Computed values

O vacancy with added H and F near the interface of nitrided SiO2 on the polar faces of 4H-SiC, 0.9 Å into the amorphous SiO2 from interface 1, the Si face, (0001), of 4H-SiC against nitrided SiO2 by hybrid DFT (HSE06) (remark: one site in one model; this method missed its lab check) => isotropic C-13 hyperfine coupling of the atom with the most spin (charge state +1) 92.0 MHz